crystal, symmetry, case, theory, density of electronic states g(E) within roughly 0.2 eV on either side of the Fermi level [states/eV per atom]
GaY3Se2, Immm, -, optPBE-vdW, 0.238
InZn2Hf3, -, "(101) thin film, about 12 Å thick ({301} on the underlying tetragonal axes), with Ag for the outermost Zn", HSE06, 0.737